First-principles data

| crystal | symmetry | system | method | remark | result |
|---|---|---|---|---|---|
| MgCuCl4 | - | sheet | PBEsol | - | work function 6.49 eV |
| monoclinic ordered GeS<sub>0.125</sub>Se<sub>0.375</sub>Te<sub>0.5</sub> | C2/m, monoclinic | - | optB88-vdW | doubtful | harmonic average of the effective mass of holes over crystal directions 0.060 mₑ |
| trigonal scandium yttrium aluminum oxide (ScYAl<sub>2</sub>O<sub>6</sub>) | P-3m1, trigonal | biaxial ε<sub>∥</sub> = -3%, (0001) plane | GW (G₀W₀@PBE) | - | calculated minimum direct band gap 6.241 eV |
| tetragonal zinc thiogallate | I-4, tetragonal | in the ZnGa<sub>2</sub>Se<sub>4</sub> lattice | LDA | - | calculated minimum direct band gap 1.738 eV |
| tetragonal tin magnesium sulfide (SnMgS<sub>2</sub>) | P4mm, tetragonal | - | MS2 | doubtful: it includes the strain energy of another functional's geometry | E<sub>f</sub> -0.74 eV per atom |
| tetragonal copper nickel lead sulfide (Cu<sub>2</sub>NiPbS<sub>4</sub>) | I-4, tetragonal | uniaxial strain ε = -0.8% along [001] | revTPSS | - | calculated band gap 0.00 eV |
| tetragonal ordered CsPbCl<sub>1.5</sub>Br<sub>1.5</sub> | P-4m2, tetragonal | - | PET-OMAD-S (machine-learned potential) | without LO-TO splitting | highest phonon wavenumber at q = 0 (without LO–TO splitting) 214 cm-1 |
| CdSnO2 | P4mm | - | HSE06@PBE | - | calculated band gap 1.02 eV |